We ran HSE06 hybrid DFT on chalcopyrite MgSiAs2 (temperature: 300) and found that its largest principal value of the lattice thermal conductivity tensor at room temperature (HSE06, phonon BTE) is 19.99 W m⁻¹ K⁻¹, its orientation-averaged phonon thermal conductivity at room temperature excluding phonon-isotope scattering (BTE with the HSE06 hybrid functional) is 20.19 W m⁻¹ K⁻¹, its proportion of heat-carrying phonon scattering due to 4-phonon interactions at room temperature (Peierls-Boltzmann equation, HSE06 hybrid functional) is 10.9 %, its κ-weighted median phonon MFP (HSE06, BTE, 300 K) is 227.8 nm, its a-axis lattice thermal conductivity at room temperature (BTE, HSE06) is 19.99 W m⁻¹ K⁻¹ and its lattice thermal conductivity along the b axis at room temperature from the Boltzmann transport equation with HSE06 is 19.99 W m⁻¹ K⁻¹. We ran HSE06 hybrid DFT on K2S3 in Cmc21 (temperature: 300) and found that its largest principal value of the lattice thermal conductivity tensor at room temperature (HSE06, phonon BTE) is 0.73 W m⁻¹ K⁻¹, its orientation-averaged phonon thermal conductivity at room temperature excluding phonon-isotope scattering (BTE with the HSE06 hybrid functional) is 0.67 W m⁻¹ K⁻¹, its proportion of heat-carrying phonon scattering due to 4-phonon interactions at room temperature (Peierls-Boltzmann equation, HSE06 hybrid functional) is 17.5 %, its κ-weighted median phonon MFP (HSE06, BTE, 300 K) is 5.8 nm, its a-axis lattice thermal conductivity at room temperature (BTE, HSE06) is 0.70 W m⁻¹ K⁻¹ and its lattice thermal conductivity along the b axis at room temperature from the Boltzmann transport equation with HSE06 is 0.73 W m⁻¹ K⁻¹. We ran HSE06 hybrid DFT on RbGeB3O7 in Pna21 and found that its largest principal value of the lattice thermal conductivity tensor at room temperature (HSE06, phonon BTE) is 1.50 W m⁻¹ K⁻¹. When MgGeP2 in I-42d is calculated with HSE06 hybrid DFT, the largest principal value of the lattice thermal conductivity tensor at room temperature (HSE06, phonon BTE) is 26.38 W m⁻¹ K⁻¹. We ran HSE06+D3 on MgAl2S4 in P-3m1 (temperature: 300) and found that its largest principal value of the lattice thermal conductivity tensor at room temperature (HSE06, phonon BTE) is 27.39 W m⁻¹ K⁻¹, its orientation-averaged phonon thermal conductivity at room temperature excluding phonon-isotope scattering (BTE with the HSE06 hybrid functional) is 19.78 W m⁻¹ K⁻¹, its proportion of heat-carrying phonon scattering due to 4-phonon interactions at room temperature (Peierls-Boltzmann equation, HSE06 hybrid functional) is 6.1 %, its κ-weighted median phonon MFP (HSE06, BTE, 300 K) is 57.7 nm, its a-axis lattice thermal conductivity at room temperature (BTE, HSE06) is 27.39 W m⁻¹ K⁻¹ and its lattice thermal conductivity along the b axis at room temperature from the Boltzmann transport equation with HSE06 is 27.39 W m⁻¹ K⁻¹. We ran HSE06 hybrid DFT on Cs2Mg3Te4 in Ibam and found that its largest principal value of the lattice thermal conductivity tensor at room temperature (HSE06, phonon BTE) is 0.63 W m⁻¹ K⁻¹ and its HSE06 gain in phonon thermal conductivity at room temperature on removing isotope scattering is 2.02 %. When Li3AsO4 in Pmn21 (temperature: 300) is calculated with HSE06 hybrid DFT, the largest principal value of the lattice thermal conductivity tensor at room temperature (HSE06, phonon BTE) is 16.85 W m⁻¹ K⁻¹, the orientation-averaged phonon thermal conductivity at room temperature excluding phonon-isotope scattering (BTE with the HSE06 hybrid functional) is 13.96 W m⁻¹ K⁻¹, the proportion of heat-carrying phonon scattering due to 4-phonon interactions at room temperature (Peierls-Boltzmann equation, HSE06 hybrid functional) is 4.8 %, the κ-weighted median phonon MFP (HSE06, BTE, 300 K) is 42.0 nm, the a-axis lattice thermal conductivity at room temperature (BTE, HSE06) is 13.68 W m⁻¹ K⁻¹ and the lattice thermal conductivity along the b axis at room temperature from the Boltzmann transport equation with HSE06 is 10.90 W m⁻¹ K⁻¹. When Ho2TeSe2 in Fddd (temperature: 300) is calculated with HSE06 hybrid DFT, the largest principal value of the lattice thermal conductivity tensor at room temperature (HSE06, phonon BTE) is 2.56 W m⁻¹ K⁻¹, the orientation-averaged phonon thermal conductivity at room temperature excluding phonon-isotope scattering (BTE with the HSE06 hybrid functional) is 2.44 W m⁻¹ K⁻¹, the proportion of heat-carrying phonon scattering due to 4-phonon interactions at room temperature (Peierls-Boltzmann equation, HSE06 hybrid functional) is 4.4 %, the κ-weighted median phonon MFP (HSE06, BTE, 300 K) is 57.2 nm, the a-axis lattice thermal conductivity at room temperature (BTE, HSE06) is 2.56 W m⁻¹ K⁻¹ and the lattice thermal conductivity along the b axis at room temperature from the Boltzmann transport equation with HSE06 is 2.52 W m⁻¹ K⁻¹. We ran HSE06 hybrid DFT on CaAlSiO4F in C2/c and found that its largest principal value of the lattice thermal conductivity tensor at room temperature (HSE06, phonon BTE) is 8.91 W m⁻¹ K⁻¹. We ran HSE06 hybrid DFT on ordered Mg0.8Zn0.2S in R3m (temperature: 300) and found that its largest principal value of the lattice thermal conductivity tensor at room temperature (HSE06, phonon BTE) is 20.36 W m⁻¹ K⁻¹, its orientation-averaged phonon thermal conductivity at room temperature excluding phonon-isotope scattering (BTE with the HSE06 hybrid functional) is 17.82 W m⁻¹ K⁻¹, its proportion of heat-carrying phonon scattering due to 4-phonon interactions at room temperature (Peierls-Boltzmann equation, HSE06 hybrid functional) is 9.6 %, its κ-weighted median phonon MFP (HSE06, BTE, 300 K) is 56.3 nm, its a-axis lattice thermal conductivity at room temperature (BTE, HSE06) is 20.36 W m⁻¹ K⁻¹ and its lattice thermal conductivity along the b axis at room temperature from the Boltzmann transport equation with HSE06 is 20.36 W m⁻¹ K⁻¹. When PdSeO4 in C2/c is calculated with HSE06 hybrid DFT, the largest principal value of the lattice thermal conductivity tensor at room temperature (HSE06, phonon BTE) is 8.68 W m⁻¹ K⁻¹. When ordered Mg0.25Hg0.5Cd0.25Te in I-42m (temperature: 300) is calculated with HSE06 hybrid DFT, the largest principal value of the lattice thermal conductivity tensor at room temperature (HSE06, phonon BTE) is 1.36 W m⁻¹ K⁻¹, the orientation-averaged phonon thermal conductivity at room temperature excluding phonon-isotope scattering (BTE with the HSE06 hybrid functional) is 1.26 W m⁻¹ K⁻¹, the proportion of heat-carrying phonon scattering due to 4-phonon interactions at room temperature (Peierls-Boltzmann equation, HSE06 hybrid functional) is 28.0 %, the κ-weighted median phonon MFP (HSE06, BTE, 300 K) is 53.2 nm, the a-axis lattice thermal conductivity at room temperature (BTE, HSE06) is 1.36 W m⁻¹ K⁻¹ and the lattice thermal conductivity along the b axis at room temperature from the Boltzmann transport equation with HSE06 is 1.36 W m⁻¹ K⁻¹.